First-principles data

hybrid DFT (HSE06) gives H interstitial near the Al2O3–Ge(001) interface (4.6 Å into the amorphous Al2O3 from interface 1, the upper (001) face of Ge against Al2O3, bonded to 1 O at charge +1, bonded to 2 Al at charge -1, Fermi level at the VBM of Ge, against H2 molecules) (remark: one site in one model; not checked against measurements) a defect formation energy in charge state -1 of 2.86 eV.